| formula | space group | case | experimental value | functional | computed smallest direct gap [eV] |
|---|---|---|---|---|---|
| GaAlPAs | P3m1 | -1% biaxial strain in the (0001) plane | - | HSE06@PBE | 2.138 |
| InGaAlN3 | No. 4 | - | - | GW (G₀W₀@PBE) | 2.638 |
| Hf4TiSe10 | - | two-dimensional crystal, biaxial strain ε_∥ = +1% | - | r2SCAN meta-GGA | 0.556 |
| zinc-blende CdS | F-43m | - | band gap 2.42 eV (sphalerite, 298 K) | GW (G₀W₀@PBE) | 2.107 |
| Ag2ClBr | Amm2 | - | - | GGA-PBE | 1.510 |
| ZrSiC2 | No. 186 | - | - | HSE06@PBE | 1.337 |
| B2AlP2As | No. 156 | +2.4% uniaxial strain parallel to [0001] | - | PBE+D3 | 1.613 |
| BaPbAl4Te8 | No. 89 | - | - | HSE06 hybrid DFT | 2.373 |
| GeC3O8 | No. 5 | - | - | HSE06 hybrid DFT | 6.314 |
| hafnium titanate | No. 113 | -0.5% uniaxial strain parallel to [100] | - | GGA-PBE | 2.409 |
| ZnAl2SnO6 | No. 164 | +2% isotropic strain within the (0001) plane | - | B3LYP | 0.174 |
| Zn2GeSiN4 | No. 4 | +3% isotropic strain within the (100) plane | - | GGA-PBE | 2.091 |